DFT results

gaseous HfCl(OMe)2, name: chlorodimethoxohafnium | ωB97M-V//ωB97X-D3(BJ) | weight of Hf-centered 6s orbitals in the relaxed anion's excess-electron orbital 47 % | weight of Hf-centered 5d orbitals in the relaxed anion's excess-electron orbital 43 % | fraction of the relaxed anion's excess-electron orbital outside the occupied free-atom shells 7 % | RMS radius of the excess-electron orbital in the relaxed anion 2.3 Å
gaseous HfCl(OH)2, name: chlorodihydroxohafnium | ωB97M-V//ωB97X-D3(BJ) | weight of Hf-centered 6s orbitals in the relaxed anion's excess-electron orbital 46 % | weight of Hf-centered 5d orbitals in the relaxed anion's excess-electron orbital 40 % | fraction of the relaxed anion's excess-electron orbital outside the occupied free-atom shells 8 % | RMS radius of the excess-electron orbital in the relaxed anion 2.2 Å
gaseous HfOI, name: iodooxohafnium | ωB97M-V//ωB97X-D3(BJ) | weight of Hf-centered 6s orbitals in the relaxed anion's excess-electron orbital 65 % | weight of Hf-centered 5d orbitals in the relaxed anion's excess-electron orbital 18 % | weight of I-centered 5p orbitals in the relaxed anion's excess-electron orbital 5 % | fraction of the relaxed anion's excess-electron orbital outside the occupied free-atom shells 9 % | RMS radius of the excess-electron orbital in the relaxed anion 2.2 Å
gaseous HfS2, name: hafnium disulfide | ωB97M-V//ωB97X-D3(BJ) | weight of Hf-centered 6s orbitals in the relaxed anion's excess-electron orbital 53 % | weight of Hf-centered 5d orbitals in the relaxed anion's excess-electron orbital 26 % | weight of S-centered 3p orbitals in the relaxed anion's excess-electron orbital 8 % | fraction of the relaxed anion's excess-electron orbital outside the occupied free-atom shells 12 % | RMS radius of the excess-electron orbital in the relaxed anion 2.0 Å
gaseous Hf(NHMe)(OMe)3, name: trimethoxo(methylamido)hafnium | ωB97M-V//ωB97X-D3(BJ) (remark: the ion is at best metastable) | weight of Hf-centered 6s orbitals in the relaxed anion's excess-electron orbital 30 % | weight of Hf-centered 5d orbitals in the relaxed anion's excess-electron orbital 29 % | fraction of the relaxed anion's excess-electron orbital outside the occupied free-atom shells 28 % | RMS radius of the excess-electron orbital in the relaxed anion 2.7 Å
gaseous HfF2(OH)2, name: difluorodihydroxohafnium | ωB97M-V//ωB97X-D3(BJ) (remark: the ion is at best metastable) | weight of Hf-centered 6s orbitals in the relaxed anion's excess-electron orbital 41 % | weight of Hf-centered 5d orbitals in the relaxed anion's excess-electron orbital 38 % | weight of O-centered 2p orbitals in the relaxed anion's excess-electron orbital 4 % | fraction of the relaxed anion's excess-electron orbital outside the occupied free-atom shells 15 % | RMS radius of the excess-electron orbital in the relaxed anion 2.0 Å